PBEsol on r2SCAN geometries run on TiB2 in P6/mmm, Cr migration by the interstitial mechanism (remark: not checked against measurements; may not be converged with the cell's size) finished: dissolution energy of Cr at the rate-limiting saddle point (reference: bulk chromium) = 9.91 eV